Simulation summary

Crystal  Case  Method  Hirshfeld spin population on the methoxo ligand
gaseous SnMe2(OMe)  name: methoxodimethyltin  ωB97X-D3(BJ)  0.09
gaseous SnH2(OMe)  name: dihydrido(methoxo)tin  ωB97X-D3(BJ)  0.11